Cs2PdSb2 (space group #63); r²SCAN+rVV10; electron effective mass m* 0.70 mₑ
Fr2KCrCl6 (space group #225); r²SCAN+U+rVV10; electron effective mass m* 2.30 mₑ
Sr2Ac3PaN6 (space group C2/m); DFT-r2SCAN; electron effective mass m* 0.70 mₑ
RaPu(PO4)2 (space group #15); DFT-r2SCAN; electron effective mass m* 32.00 mₑ
GdFePoO6 (space group #163); r²SCAN+U; electron effective mass m* 1.10 mₑ
Ta2OCl8 (space group C2/m); r²SCAN+rVV10; electron effective mass m* 4.10 mₑ
Sr6Te3SeS2 (space group C2/m); r²SCAN+rVV10; electron effective mass m* 0.39 mₑ
AgReO2F4 (space group #113); r²SCAN+rVV10; electron effective mass m* 16.00 mₑ
Ba2NdInS5 (space group #36); r²SCAN+rVV10; electron effective mass m* 0.34 mₑ
Ba2Ti5O9 (space group #25); r²SCAN+U; electron effective mass m* 1.00 mₑ
TlPb2CeBr8 (space group P2/m); r²SCAN+U; electron effective mass m* 23.00 mₑ
YBi15O24 (space group Pm); DFT-r2SCAN; electron effective mass m* 0.37 mₑ